Simulation summary

* trigonal MoNbTa$_{2}$P$_{4}$ (P3m1, No. 156): PET-MAD-S 1.6 (machine-learned potential) ΔE$_{f}$ -0.94 eV per atom
* hexagonal SnCuLu (P6$_{3}$/mmc, No. 194): PBEsol ΔE$_{f}$ -0.53 eV per atom
* AgAuN4Te2 (P-1): HSE06+D3(BJ) ΔE$_{f}$ 0.13 eV per atom
* chalcopyrite MgSiN2 (I-42d): LDA ΔE$_{f}$ -1.49 eV per atom